DFT results

hydroxylated anatase TiO2(001), with 4.7 terminal OH per nm², Zr atom (in C6H18N3Zr; bonded to 3 N, and to 3 O of the surface) of the adsorbed product of the step O-H* + Zr(NMe2)4 → O-Zr(NMe2)3* + HNMe2, coverage 0.78 per nm² | r²SCAN+rVV10 (remark: the real surface's full reconstruction is left out; the product may have lower forms) | Zr-N bond length (min): 2.07 Å | d_max(Zr–N): 2.36 Å | length of the shortest bond from zirconium to surface oxygen: 1.98 Å | maximum Zr–O bond distance to the substrate: 2.29 Å | height above the topmost non-hydrogen atom of the adsorbate-free surface: 0.4 Å